{"compound": "am-InGaZnO4 with a surface OH concentration of 6.9 per nm²", "system": "surface O atom (bonded to Ga and In, and to Zn of the adsorbate; 2.2 Å below the adsorbate-free surface's top heavy atom) beside intact adsorbed ZnCl2, surface concentration Γ = 0.86 nm⁻²", "method": "r²SCAN on r²SCAN+rVV10 geometries", "remark": "one small patch, and a learned potential made the glass; the surface is metastable, as it has a lower form; a bond of the surface opens", "O Bader charge (ground state) [e]": -1.25, "Bader charge of O with the core hole (hole charge included) [e]": -0.78}
{"compound": "bixbyite indium sesquioxide", "system": "Au substitutional on In (Au_In), charge 0, on the In site with 6 O at 2.13 to 2.23 Å, atom: O with 3 In at 2.05 to 2.11 Å and 1 Au at 2.63 Å, 2.6 Å from the defect", "method": "r²SCAN", "net Bader charge on O in the ground state [e]": -1.25, "shift in the QTAIM atomic charge of O from its value in the defect-free crystal [e]": 0.04}